Calculated properties

Within r2SCAN, a dilute Be solute in rock-salt NbC in Fm-3m is found to have a C-site substitutional solution enthalpy of Be of 1.68 eV, a solution energy of Be on the C site at saturation of 2.12 eV and a Be_C defect relaxation volume ΔV_rel of 4.0 Å3.